Computed values

compound	space group	case	theory	remark	result
gaseous HfMe4	-	name: tetramethylhafnium	ωB97X-D3(BJ)	-	zero-point vibrational energy (ZPVE) 3.692 eV
gaseous RuF3(NH2)	-	name: amidotrifluororuthenium	ωB97M-V//ωB97X-D3(BJ)	a ground state's spin is unsure	singlet energy relative to the quintet (without ZPE) -0.01 eV; E(triplet) − E(quintet) 0.10 eV
amorphous InGaZnO4 of low density (5.24 g/cm³)	-	Ga atom (bonded to 4 O; 3.08 Å from the defect) at an O vacancy holding one H (charge +1; as H on metal; the missing O was bonded to 2 Ga and 1 Zn; nearest metals Ga at 1.9 Å, Zn at 2.7 Å, Ga at 3.1 Å, Zn at 3.2 Å and Ga at 3.3 Å)	LAK on r2SCAN geometries	such values missed their lab check; a learned potential made the glass	⁷¹Ga C_Q -20.6 MHz
β-Si3N4	P63/m	interstitial Fe, charge +2, spin 2, about Ci symmetry, nucleus: Si with 4 N at 1.72 to 1.78 Å, 3.47 Å from the atom with the most spin, mean of 2 alike, the 3rd highest in isotropic coupling's size of 3 such	r2SCAN on HSE06 geometries	-	net unpaired spin inside the atomic Voronoi polyhedron 0.002 electrons
the reaction CCCC* → 2 C2* on Rh(111)	-	-	optB88-vdW//rev-vdW-DF2	the same calculation in rev-vdW-DF2 missed its lab check	forward barrier Ea,fwd, referenced to the adsorbed reactant 1.56 eV
ligand substitution in aqueous medium ([NbO(OH)3(H2O)2] + H⁺ + NO3⁻ ⇄ [NbO(NO3)(OH)2(H2O)2] + H2O)	-	ligand, in any protonation state: nitrate	r2SCAN-D4/SMD//B3LYP-D4 with 12 explicit outer waters	not checked against measurements, and ωB97M-V/SMD's mean absolute error on binding constants is 1.8 log units	base-10 logarithm of the equilibrium constant at 25 °C 1.1
B on Si's site with added H near the interface of amorphous SiO2 on amorphous InGaZnO4 (model 2)	-	3.0 Å into the amorphous SiO2 from interface 1	r²SCAN	one site in one model; shallow levels aren't counted	stable charge q between the valence and conduction band edges of a-InGaZnO4 0.00 e
gas-phase reaction Zr(nPr)4 → Zr(nPr)3 + nPr	-	-	a collision-limit estimate on r2SCAN-D4//PBE0-D3(BJ)	not checked against measurements	log₁₀ of the upper-bound high-pressure-limit rate coefficient in s⁻¹ at 200 °C -9.6; log₁₀ of the upper-bound high-pressure-limit rate coefficient in s⁻¹ at 300 °C -4.4; log₁₀ of the upper-bound high-pressure-limit rate coefficient in s⁻¹ at 400 °C -0.7